DFT results

DFT-r2SCAN predicts that LaMgAgAl (F-43m) has a volume-normalized absorption cross section of a small nanosphere in water (400–700 nm) of 14 μm²/μm³ and a volume-normalized absorption cross section of a small nanosphere in water (700–1350 nm) of 5.3 μm²/μm³. r²SCAN + SOC predicts that SrCuAs (I41md) has a valence-band spin-splitting energy of 16 meV, a SOC-induced conduction-band spin splitting of 5 meV and a coefficient α of the linear-in-k spin splitting in the conduction band of 0.19 eV Å. r²SCAN+rVV10 predicts that Ca₃BiP (C2/m, monoclinic) has a nearest-neighbour bond length d(Ca–P) of 2.74 angstrom and a nearest-neighbour bond length d(Ca–Bi) of 3.18 angstrom. DFT-r2SCAN predicts that Ag₄ScF₇ (C2/m, monoclinic) has a hole effective mass along [010] of 3.3 mₑ, a hole eff. mass (2° from c) of 8.2 mₑ and a hole effective mass at 2° from the normal to the bc plane of 47 mₑ. DFT-HSE06 gives BaSc4Si5O17 (P21/m) a theoretical min. direct gap of 6.49 eV and a theoretical band gap including spin-orbit coupling of 6.44 eV. DFT-HSE06 gives CaLa₂HfO₆ (P2₁/c, monoclinic) a theoretical E_gap of 6.4 eV. DFT-r2SCAN predicts that LaCoSn₅ (P4/mmm, tetragonal) has a volume per atom of 24 Å³ per atom. DFT-r2SCAN predicts that NaLiNH (Pnma, orthorhombic) has a heat of formation of -0.4 eV/atom.